Compound; Symmetry; System; Functional; Remark; Result
Fe3Mn; #65; (010) facet, 6.0 Å slab; r2SCAN meta-GGA; doubtful; workfunction 4.8 eV
MoWSTe3; #156; Ta(Mo), substitution level 1/4; r2SCAN0; doubtful; "total spin magnetic moment of the cell 0.500 Bohr magnetons; largest local magnetic moment (spin contribution) 0.109 Bohr magnetons"